Calculated properties

Gd2Sc2BI5 (C2/m) by HSE06 hybrid DFT => calculated minimum direct band gap 0.41 eV, bandgap calculated with spin–orbit coupling (SOC) 0.29 eV
Ag$_{6}$SeSF$_{2}$ (P1) by GW (G0W0 from r2SCAN) => calculated minimum direct band gap 1.92 eV, renormalisation factor Z at the valence-band maximum 0.75, Z factor at the conduction band edge 0.77, bandgap calculated with spin–orbit coupling (SOC) 1.32 eV, calculated spin-orbit-corrected direct band-gap energy 1.88 eV
DyTm$_{2}$N$_{3}$ (P-3m1) by HSE06 hybrid DFT (remark: 4f levels left out) => calculated minimum direct band gap 1.45 eV
FrCaP (P4/nmm) by HSE06 hybrid DFT => calculated minimum direct band gap 2.37 eV, bandgap calculated with spin–orbit coupling (SOC) 2.06 eV, calculated spin-orbit-corrected direct band-gap energy 2.33 eV
SrYCuTe3 (Cmcm) by HSE06 hybrid DFT => calculated minimum direct band gap 1.52 eV, bandgap calculated with spin–orbit coupling (SOC) 0.97 eV, calculated spin-orbit-corrected direct band-gap energy 1.32 eV
C$_{17}$H$_{19}$NO$_{2}$ (Cc) by r2SCAN+rVV10 => calculated minimum direct band gap 3.82 eV
MgAu$_{2}$F$_{12}$ (C2/c) by HSE06 hybrid DFT => calculated minimum direct band gap 4.11 eV, bandgap calculated with spin–orbit coupling (SOC) 4.12 eV, calculated spin-orbit-corrected direct band-gap energy 4.12 eV
Li$_{2}$PbNpS$_{4}$ (P2/m) by HSE06 hybrid DFT => calculated minimum direct band gap 1.68 eV